MoO$_{2}$F* → MoO$_{2}$* + F* on Mo(110) precovered with 16.9 Si/nm², 1.12 nm² of surface per periodic cell
functional: r2SCAN+rVV10//rev-vdW-DF2
remark: the same calculation in rev-vdW-DF2 missed its lab check on clean surfaces' barriers; the barrier may be too high, as the path starts above the reactants' lowest state
reverse activation barrier from the separately adsorbed products: 1.48 eV
change in transition-state energy from the clean surface, with both energies relative to the gas: 2.51 eV